At the PBEsol level, A15 Mo3Al (-2.4% biaxial strain in the (001) plane) shows a theoretical band gap Eg of 0.00 eV. Experimentally, unstrained Mo3Al (A15, Pm-3n) has a band gap of 0 eV (a metal, no gap).
At the r²SCAN level, Ti4CoAlN2 [P-6m2] (+3% uniaxial strain along [0001], other dimensions held) shows a mean distance to the closest neighbouring atom of 2.254 Å, a shortest Ti–neighbor distance in the first coordination shell of 2.086 Å and a maximum distance from Ti to its first-shell neighbors of 2.104 Å.
At the PBEsol level, cubic SrTiO3 [Pm-3m] (-2% uniaxial strain along [001]) shows a strain energy of 4.941 meV atom⁻¹ and a uniaxial stress (tension positive) of -6.649 GPa.
According to PBEsol+U, TiSiO4 [C2] (remark: doubtful) has a hole eff. mass (directional harmonic avg.) of 1.706 m0.
According to PBE, LiMgGa2Ge2 [P3m1, No. 156] has a D(E) averaged from about 0.2 eV below to about 0.2 eV above EF of 0.294 states/eV per atom.
At the optB86b-vdW level, Ge2N2O [Cc] (-0.5% uniaxial strain along [010]) shows an electron band mass of 0.31 m0.
According to HSE06@PBE, MgCd2Zn3Se6 [P31m, No. 157] (+1.2% uniaxial strain along [1-100]) has a theoretical minimum vertical band gap of 2.146 eV.
At the r²SCAN level, PbPd2O3 [Cmmm, No. 65] shows a lattice parameter along the a axis of 4.058 Å, a b lattice parameter of 12.40 Å, a c-axis lattice parameter of 3.522 Å, a theoretical density of 8.769 g/cm³, a mean distance to the closest neighbouring atom of 2.136 Å and a shortest Pb–neighbor distance in the first coordination shell of 2.687 Å.
At the PW91 level, MnFe3 [P-6m2, No. 187] shows a D(E) averaged from about 0.2 eV below to about 0.2 eV above EF of 1.172 states/eV per atom and an average Fermi velocity of 3.244 10⁵ m/s.
According to rev-vdW-DF2, graphite (C) [P63/mmc] (+1% biaxial strain in the (0001) plane) has a lowest optical-branch frequency at the BZ center (negative for an imaginary mode) of 45.31 cm⁻¹.
At the WC level, V4AlC3 MAX phase [P63/mmc] (+4.5% biaxial strain in the (0001) plane) shows a D(E) averaged from about 0.4 eV below to about 0.4 eV above EF of 0.564 states/eV per atom.
According to PBE, YBaCuFeO5 [P4mm] (-0.5% biaxial strain in the (001) plane) has a V/N of 13.1 Å^3/atom.
According to PBE0, zinc-blende GaSb [F-43m] has a theoretical minimum vertical band gap of 1.065 eV. Experimentally, GaSb (F-43m) has a band gap of 0.68 eV (sphalerite, 298 K).
At the PBE level, Ga4Al3P7 [R3m, No. 160] (+1% biaxial strain in the (0001) plane) shows a V/N of 21.2 Å^3/atom.
At the PBEsol level, LaYTa2O8 [P2] (-0.8% uniaxial strain along [001]) shows a V/N of 12.8 Å^3/atom.
At the revPBE+D3 level, GaAlBi2 [Cm, No. 8] (remark: doubtful: it includes the strain energy of another functional's geometry) shows a ΔEf of 0.05 eV/atom.